ωB97M-V//ωB97X-D3(BJ) gives gaseous HfMe(NMe2)2 (name: bis(dimethylamido)(methyl)hafnium) an energy of the optimised cation relative to the vertically ionised molecule of -0.24 eV and an energy of the relaxed anion relative to the anion at the neutral geometry of 0.00 eV.

ωB97M-V//ωB97X-D3(BJ) predicts that gaseous Zr(OH)2 (name: dihydroxozirconium) (remark: a ground state's spin is unsure; not a one-electron transition, so may not be a spectrum's first strong band) has an energy of the optimised cation relative to the vertically ionised molecule of -0.28 eV.

ωB97M-V//ωB97X-D3(BJ) gives gaseous MoCl(OMe) (name: chloro(methoxo)molybdenum) an energy of the optimised cation relative to the vertically ionised molecule of -0.48 eV and an energy of the relaxed anion relative to the anion at the neutral geometry of -0.40 eV.

ωB97M-V//ωB97X-D3(BJ) predicts that gaseous GeMe2Br2 (name: dibromodimethylgermane) has an energy of the optimised cation relative to the vertically ionised molecule of -0.75 eV.